Calculations on a (010)-oriented surface of orthorhombic CdZn2O3 [Cmc21] (on: cation) with r2SCAN yield an E_ad of NH3 on a metal(loid) cation of -1.27 eV.
With r2SCAN+U, we obtain for a (10-11)-oriented surface of rhombohedral Co10Ge3O16 [R-3m] an E_ad of NH3 on a metal(loid) cation of -1.92 eV.
With r2SCAN, we obtain for a (101)-oriented surface of zircon-type tantalum orthoborate an E_ad of NH3 on a metal(loid) cation of -0.82 eV.
With r2SCAN+U, we obtain for the (010) surface of LuWO4 [P2/c] (on: cation) an E_ad of NH3 on a metal(loid) cation of -1.12 eV.